Simulation summary

- amorphous Al₂O₃ layer between (001)-oriented TiN electrodes with an additional 5.2 oxygen atoms per square nanometre, O atom (bonded to 3 Al at 1.73 to 1.90 Å; 2.8 Å from the defect's centre; 3.5 Å into the amorphous Al2O3 from the electrode's outer plane) at interstitial O (1.7 Å into the amorphous Al2O3 from the electrode's outer plane) in a stack: r2SCAN ΔSCF (remark: atoms' shifts narrowly missed their lab check; one small model of the interface; the stack has a lower, rebuilt form; includes a wider rearrangement of the stack; atoms move off their sites; the oxide's binding energies are probably too high) O 1s XPS peak position in binding energy (EF = 0, calibrated to one measured peak) 530.51 eV
- α-cristobalite SiO₂ (101) with silanol number αOH = 4.9 nm⁻² (single silanols), surface O atom (bonded to Si, and to Ta of the adsorbate; 0.1 Å above the adsorbate-free surface's top heavy atom) beside the adsorbed product of the step O-Ta(NMe2)4* + H → O-Ta(NMe2)3(NMeCH2)* + H2 (earlier: Ta(NMe2)5 binds at O-H and loses NMe2 as HNMe2), surface concentration Γ = 0.61 nm⁻²: r2SCAN ΔSCF on r2SCAN+rVV10 geometries (remark: its lab check passed, but had no case like this; the product may have lower forms) binding energy Eb of the oxygen 1s level with respect to the vacuum level of the surface without adsorbates (calibrated to one measured line) 536.03 eV, binding energy offset of the oxygen 1s photoemission peak from the substrate's own peak -1.94 eV, O 1s XPS shift due to initial-state effects, measured from the substrate's own peak -1.03 eV, O 1s final-state shift vs. the substrate line -0.91 eV
- hydroxylated bixbyite Y2O3(111), with 3.1 bridging OH per nm², O atom (in ClMoO2; bonded to Mo) of reacted MoO2Cl2 (split into ClMoO2 (on O and Y) and Cl (on Y)), coverage 0.52 per nm²: r2SCAN ΔSCF on r2SCAN+rVV10 geometries (remark: its lab check passed, but had no case like this; other products may be lower) binding energy Eb of the oxygen 1s level with respect to the vacuum level of the surface without adsorbates (calibrated to one measured line) 534.68 eV, binding energy offset of the oxygen 1s photoemission peak from the substrate's own peak 1.79 eV, O 1s XPS shift due to initial-state effects, measured from the substrate's own peak 2.02 eV, O 1s final-state shift vs. the substrate line -0.23 eV
- pristine (0001) facet of α-phase Al₂O₃, surface O atom (bonded to 3 Al, and to Ga of the adsorbate; 0.1 Å below the adsorbate-free surface's top heavy atom; one of 3 alike) beside intact adsorbed GaCl3, surface concentration Γ = 0.73 nm⁻²: PBEsol ΔSCF on r2SCAN+rVV10 geometries (remark: its lab check passed, but had no case like this) binding energy Eb of the oxygen 1s level with respect to the vacuum level of the surface without adsorbates (calibrated to one measured line) 536.44 eV, binding energy offset of the oxygen 1s photoemission peak from the substrate's own peak 0.98 eV
- bare β-Ga2O3(010), surface O atom (bonded to 2 Ga, and to B of the adsorbate; 0.2 Å above the adsorbate-free surface's top heavy atom) beside reacted BCl3 (split into BCl2 (on Ga and O) and Cl (on Ga)), coverage 0.73 per nm²: HSE06 ΔSCF on r2SCAN+rVV10 geometries (remark: its lab check passed, but had no case like this; the surface is metastable, as it has a lower form; other products may be lower) binding energy Eb of the oxygen 1s level with respect to the vacuum level of the surface without adsorbates (calibrated to one measured line) 538.28 eV, binding energy offset of the oxygen 1s photoemission peak from the substrate's own peak 1.99 eV
- Si₀.₅Ge₀.₅(100) with every Si–Ge dimer saturated by OH (on Si) and H (on Ge), adjacent dimers in a row oppositely oriented, surface O atom (bonded to H, and to Si of the adsorbate; donating an H bond to O; 0.2 Å above the adsorbate-free surface's top heavy atom) beside reacted SiHMe3 (split into C3H10OSi (with OH from the slab, with no bond to the surface) and H (on Si)), surface concentration Γ = 0.82 nm⁻²: PBEsol ΔSCF on r2SCAN+rVV10 geometries (remark: its lab check passed, but had no case like this; one random arrangement of the alloy; other products may be lower) binding energy Eb of the oxygen 1s level with respect to the vacuum level of the surface without adsorbates (calibrated to one measured line) 535.91 eV
- orthorhombic-phase Hf₀.₅Zr₀.₅O₂ layer contacted on both sides by W(001), with oxygen added at 6.0 atoms nm⁻², O atom (bonded to 1 W at 2.03 Å and 2 Zr at 2.12 to 2.15 Å; 3.1 Å from the defect's centre; 2.2 Å into the orthorhombic Hf0.5Zr0.5O2 from the electrode's outer plane that the polarization points towards) at N on O's site (in the electrode's outer plane that the polarization points towards) in a stack: r2SCAN ΔSCF (remark: atoms' shifts narrowly missed their lab check; one small model of the interface; the stack has a lower, rebuilt form; includes a wider rearrangement of the stack; atoms move off their sites; the oxide's binding energies are probably too high) O 1s XPS peak position in binding energy (EF = 0, calibrated to one measured peak) 530.67 eV
- AlN(10-10), with one NH2 on each top Al and one H on each top N, O atom (bonded to Mo; accepting an H bond from N; one of 2 alike) of intact adsorbed MoO2Cl2, coverage 1.08 per nm²: HSE06 ΔSCF on r2SCAN+rVV10 geometries (remark: its lab check passed, but had no case like this; less sure, as electrons probably drifted into a level that the hole pulls down) binding energy Eb of the oxygen 1s level with respect to the vacuum level of the surface without adsorbates (calibrated to one measured line) 534.75 eV